crystal	symmetry	system	functional	remark	total magnetic moment per cell [μB]	maximum site-projected spin moment [μB]
RbNaAgSb	P2$_1$/m, monoclinic	neutral silver on the antimony site, supercell size: 32 atoms	PBEsol	doubtful	0.198	0.008